1. W4V5 (#139): PET-MAD-S 1.6 (machine-learned potential) c44 60.54 GPa, ω_max(Γ) of the simulation cell 276.8 cm-1, νH 0.339, speed of sound (longitudinal, polycrystalline) 4.764 km/s, polycrystalline transverse sound velocity 2.349 km/s, Debye temperature (elastic) 321.0 K
2. Co3Mn (#166): MEAM (force field) c44 62.87 GPa, νH 0.332, speed of sound (longitudinal, polycrystalline) 5.743 km/s, polycrystalline transverse sound velocity 2.877 km/s, Debye temperature (elastic) 430.0 K
3. ScHf3C2S2 (P3m1): MACE-MPA-0 (machine-learned potential) c44 102.7 GPa, νH 0.224, speed of sound (longitudinal, polycrystalline) 5.774 km/s, polycrystalline transverse sound velocity 3.442 km/s, Debye temperature (elastic) 460.3 K
4. AlCs2F5 (#123): hybrid DFT (HSE06) c44 15.39 GPa, νH 0.261, speed of sound (longitudinal, polycrystalline) 3.490 km/s, polycrystalline transverse sound velocity 1.984 km/s, Debye temperature (elastic) 237.2 K
5. SnGe4S2Se3 (#160): DFT (PBEsol) c44 42.06 GPa, νH 0.232, speed of sound (longitudinal, polycrystalline) 4.116 km/s, polycrystalline transverse sound velocity 2.433 km/s, Debye temperature (elastic) 287.5 K
6. MgHg2Zn2Te5 (I-4m2): PET-OMat-S (machine-learned potential) c44 21.98 GPa, νH 0.311, speed of sound (longitudinal, polycrystalline) 3.098 km/s, polycrystalline transverse sound velocity 1.623 km/s, Debye temperature (elastic) 167.8 K
7. GaTi6N (#148): PET-MAD-S 1.6 (machine-learned potential) c44 40.17 GPa, νH 0.338, speed of sound (longitudinal, polycrystalline) 5.992 km/s, polycrystalline transverse sound velocity 2.963 km/s, Debye temperature (elastic) 398.8 K
8. OsCs2O4 (#121): hybrid DFT (HSE06) c44 2.23 GPa, νH 0.394, speed of sound (longitudinal, polycrystalline) 2.121 km/s, polycrystalline transverse sound velocity 0.887 km/s, Debye temperature (elastic) 96.53 K
9. ordered SnAs0.8P0.2 (#139): PET-MAD-S 1.6 (machine-learned potential) c44 28.08 GPa, νH 0.274, speed of sound (longitudinal, polycrystalline) 4.230 km/s, polycrystalline transverse sound velocity 2.362 km/s, Debye temperature (elastic) 273.6 K
10. CoPt2Pd (R-3m): PET-OMat-S (machine-learned potential) c44 54.39 GPa, νH 0.334, speed of sound (longitudinal, polycrystalline) 4.324 km/s, polycrystalline transverse sound velocity 2.160 km/s, Debye temperature (elastic) 295.7 K
11. AuMg2Ba (#160): PET-OMAD-S (machine-learned potential) c44 10.46 GPa, νH 0.331, speed of sound (longitudinal, polycrystalline) 2.848 km/s, polycrystalline transverse sound velocity 1.431 km/s, Debye temperature (elastic) 155.5 K
12. Hf2FePdSb2 (I-42d): hybrid DFT (HSE06) c44 76.18 GPa, νH 0.284, speed of sound (longitudinal, polycrystalline) 4.797 km/s, polycrystalline transverse sound velocity 2.636 km/s, Debye temperature (elastic) 324.9 K